Computed values

## In7GaO12 (C2/c), interstitial Ga, in the growth that favours it most
r2SCAN with HSE06 band edges results
remark: further charges may be stable
formation energy with Fermi level in mid gap: -0.21 eV

## Na2SrMg(PO4)2 (C2/c), at 300 K
r2SCAN results
median free path (heat carriers): 4.4 nm
median lifetime (heat carriers): 1.8 ps

## CsMnAs (P4/nmm)
r2SCAN results
Neel temperature: 322 K
fastest magnon speed: 31 km/s

## fergusonite LuNbO₄ (C2/c), niobium-site tungsten (W_Nb), in the growth that favours it most
r2SCAN with HSE06 band edges results
formation energy with Fermi level at valence band top (charge +1): -3.54 eV
formation energy with Fermi level at valence band top (charge 0): 0.47 eV
formation energy with Fermi level at valence band top (charge -1): 5.21 eV

## MnPdPt4As (P4/mmm)
r2SCAN + spin-orbit coupling results
orbital moments (spins along c, Mn): 0.023 μB
orbital moments (spins along c, Pd): 0.002 μB
orbital moments (spins along c, Pt): 0.002 μB
orbital moments (spins along c, As): 0.000 μB
orbital moments (spins along a, Mn): 0.028 μB
orbital moments (spins along a, Pd): 0.005 μB

## Sc₃Ni₂Ir (P3̄m1), 193Ir Mössbauer parameters
r2SCAN results
quadrupole splitting (Ir): -0.16 mm/s
field gradient Vzz (Ir): -1.02 ×10²¹ V/m²
field gradient's asymmetry (Ir): 0.00

## ScSb₃Te₆ (R3̄m), scandium-site manganese (Mn_Sc), in the growth that favours it most
r2SCAN+rVV10 with HSE06 band edges results
remark: further charges may be stable
formation energy with Fermi level at valence band top (charge -1): 0.39 eV

## rutile (TiO₂), titanium-site iridium (Ir_Ti)
r2SCAN with HSE06 band edges results
remark: further charges may be stable
transition level above valence band (0/-1): 1.86 eV
transition level below conduction band (0/-1): 1.52 eV

## MnFeIrSi (F4̄3m)
r2SCAN + spin-orbit coupling results
magnetic anisotropy constant: -5.27 MJ/m³
magnetic anisotropy energy: -0.81 meV per magnetic atom

## Sr₂TcH₆ (Fm3̄m)
r2SCAN results
field gradient Vzz (Sr): 2.41 ×10²¹ V/m²
field gradient's asymmetry (Sr): 0.00
quadrupole coupling size (Sr): 17.8 MHz
highest NQR line (Sr): 2.97 MHz
field gradient Vzz (Tc): 14.7 ×10²¹ V/m²
field gradient's asymmetry (Tc): 0.00

## Sc₃FeGa₃Ge₂ (P6̄2m)
r2SCAN results
remark: The state that began with all its spins parallel has lost its moments, and lies 54 meV per spin above this order in r2SCAN, which is far less than parallel spins do in the model. So its spins don't follow the model, and none of these values can be relied on
Neel temperature: 89 K
mean field temperature: 575 K

## CaCrSi₄O₁₀ (P4/ncc), at 300 K
r2SCAN+U results
lattice thermal conductivity within one 100 nm grain (a): 2.6 W/(m K)
lattice thermal conductivity within one 100 nm grain (b): 2.6 W/(m K)

## L-Mg₂NF, fluorine-on-nitrogen antisite (F_N), in the growth that favours it most
r2SCAN with HSE06 band edges results
remark: further charges may be stable
formation energy with Fermi level in mid gap: 0.75 eV

## Ca₅Pd₂Au₂ (Cmce)
r2SCAN results
field gradient Vzz (Au): 1.85 ×10²¹ V/m²
field gradient's asymmetry (Au): 0.29

## non-crystalline O₀.₄₅₄₅Hf₀.₁₈₁₈Si₀.₁₈₁₈N₀.₁₈₁₈, hafnium-site ruthenium (Ru_Hf), mean over sites
HSE06 results
remark: this method failed its lab check in oxides; a learned potential made the glass
effective correlation energy U (charge 0): 1.05 eV
effective correlation energy U (charge -1): 1.14 eV

## NdSe₂ (P4/nmm)
r2SCAN results
daylight through a 10 nm film: 72 %

## Sr₂AuIn₆ (P3̄m1)
r2SCAN results
quadrupole coupling size (Au): 47.8 MHz
highest NQR line (Au): 23.9 MHz

## Ag₃SbSe₄ (I4̄2m)
HSE06 + spin-orbit coupling results
undoped Seebeck coefficient with scattering by density of states (300 K): -744 μV/K
undoped Seebeck coefficient with scattering by density of states (600 K): -355 μV/K
undoped Seebeck coefficient with scattering by density of states (900 K): -227 μV/K

## Ca₆Pd₂AuN (P2₁/c)
r2SCAN results
field gradient Vzz (Au): -6.01 ×10²¹ V/m²
field gradient's asymmetry (Au): 0.15
quadrupole coupling size (Au): 79.5 MHz
highest NQR line (Au): 39.9 MHz

## Na₃NpF₈ (I4/mmm)
r2SCAN results
net moment: 0.17 μB/atom

## Ag₃AsO₄ (C2/c)
HSE06 + spin-orbit coupling results
undoped carriers of each sign (600 K): 3.9e+14 per cm³

## BaCuScTe₃ (Cmcm)
HSE06 + spin-orbit coupling results
undoped Seebeck coefficient (a, 600 K): 9 μV/K
undoped Seebeck coefficient (b, 300 K): -5 μV/K
undoped Seebeck coefficient (b, 600 K): -15 μV/K
undoped Seebeck coefficient (b, 900 K): 8 μV/K

## η-Mo₃Co₃C
r2SCAN results
remark: without LO-TO splitting
top optical phonon: 658 cm-1

## HgAu2Cl8 (C2/c)
r2SCAN+rVV10 results
quadrupole coupling size (Au): 42.5 MHz
highest NQR line (Au): 24.0 MHz